{"formula": "In6P2AsSb3", "sg": "#156", "xc": "PET-OMat-S (machine-learned potential)", "elastic constant C44 [GPa]": 18.98, "Poisson's ratio (Hill average)": 0.290, "Vickers hardness (empirical estimate) [GPa]": 3.128, "longitudinal speed of sound in a polycrystal [km/s]": 3.681, "transverse speed of sound in a polycrystal [km/s]": 2.002, "elastic Debye temperature [K]": 209.7}